{"formula": "wurtzite GaN co-doped with Ca (8.33% of cation sites) and Ge (8.33% of cation sites)", "case": "cell and ions relaxed to zero stress, single Ga₄₀Ca₄Ge₄N₄₈ SQS cell", "xc": "HSE06 on r2SCAN+rVV10 geometries", "remark": "this method missed its lab check", "calculated band gap (counting any defect levels) [eV]": 2.69}
{"formula": "tetragonal (P42/nmc) HfO2 with Si on 6.25% of the cation sites", "case": "stress-free, one quasi-random Hf30Si2O64 cell", "xc": "HSE06 on r2SCAN+rVV10 geometries", "remark": "not checked against measurements; the tetragonal cell is distorted, and is tetragonal only on average", "calculated band gap (counting any defect levels) [eV]": 6.24}
{"formula": "boron-doped AlN, hexagonal BN-like polymorph with planarity enforced, 16.7% cation-site doping", "case": "cell and ions relaxed to zero stress, single Al₄₀B₈N₄₈ SQS cell", "xc": "LDA", "remark": "the same calculation in HSE06 missed its lab check", "calculated band gap (counting any defect levels) [eV]": 3.15}
{"formula": "Hf-doped wurtzite Al₀.₇₅Sc₀.₂₅N with Hf on 12.5% of cation sites and charge-compensating vacancies on 4.17% of cation sites", "case": "zero pressure, single Al₂₈Sc₁₂Hf₆N₄₈ SQS realization, uniform (no nucleation or domain walls) switching through the layered hexagonal structure", "xc": "HSE06 on r2SCAN+rVV10 geometries", "calculated band gap (at the transition state) [eV]": 3.11}
{"formula": "3-layer stack of MoSi2N4 in AbBcBbA CaAbAaC AbBcBbA stacking", "case": "stacking sequence read from the bottom up, capital letters denote anions", "xc": "HSE06 on r2SCAN+rVV10 geometries", "remark": "not checked against measurements", "calculated band gap [eV]": 2.23}
{"formula": "HfO₂ (polar orthorhombic, Pca2_1) co-doped with La on 3.12% and Al on 3.12% of cation sites, with charge-compensating vacancies on 1.56% of the O sublattice", "case": "zero stress, one Hf₃₀LaAlO₆₃ SQS supercell, coherent switching path through the t-phase", "xc": "HSE06 on r2SCAN+rVV10 geometries", "remark": "the tetragonal structure is distorted", "calculated band gap (at the transition state) [eV]": 5.42}
{"formula": "aluminum-doped HfO₂ in the polar Pca2_1 phase, Al on 6.25% of cation sites with compensating V_O on 1.56% of O sites", "case": "film orientation (111), biaxial strain 0%, one Hf₃₀Al₂O₆₃ SQS, switching path: uniform, via Pbcm, oxygen through the cation planes", "xc": "HSE06 on r2SCAN+rVV10 geometries", "calculated band gap (at the transition state) [eV]": 5.18}
{"formula": "layered hexagonal (held flat) Al0.67Sc0.33N with B on 16.7% of the cation sites", "case": "clamped to the wurtzite phase's (0001) plane at +1% biaxial strain, one quasi-random Al24Sc16B8N48 cell", "xc": "r2SCAN", "remark": "the same calculation in HSE06 missed its lab check", "calculated band gap (counting any defect levels) [eV]": 1.99}
{"formula": "ZrO₂ in the tetragonal P42/nmc phase with 6.25% titanium substitution on the cation sublattice", "case": "epitaxially strained to the (111) plane of the polar phase at +1% biaxial strain, in its own lowest-energy orientation, single Zr₃₀Ti₂O₆₄ SQS", "xc": "LDA", "remark": "not checked against measurements", "calculated band gap (counting any defect levels) [eV]": 3.37}
{"formula": "Si-substituted rutile TiO₂ (1 Si_Ti per 8-f.u. cell)", "case": "(110) film, +2% epitaxial strain, C2 structure", "xc": "DD-PBE0 on r2SCAN+rVV10 geometries", "remark": "not checked against measurements; for one orientation of the dopants", "calculated band gap [eV]": 3.12}
{"formula": "Y-doped t-ZrO₂ (P42/nmc) with 6.25% cation substitution, 1.56% charge-compensating and 1.56% uncompensated O vacancies per O site", "case": "cell and ions relaxed to zero stress, single Zr₃₀Y₂O₆₂ SQS cell", "xc": "HSE06 on r2SCAN+rVV10 geometries", "remark": "not checked against measurements", "calculated band gap (counting any defect levels) [eV]": 2.01}
{"formula": "strontium-doped tetragonal Hf₀.₅Zr₀.₅O₂ (space group P42/nmc) with Sr on 3.12% of its cation sites and compensating vacancies on 1.56% of its O sites", "case": "epitaxially strained to the (001) plane of the polar phase at -1% biaxial strain, in its own lowest-energy orientation, single Zr₁₆Hf₁₅SrO₆₃ SQS", "xc": "HSE06 on r2SCAN+rVV10 geometries", "remark": "not checked against measurements", "calculated band gap (counting any defect levels) [eV]": 5.66}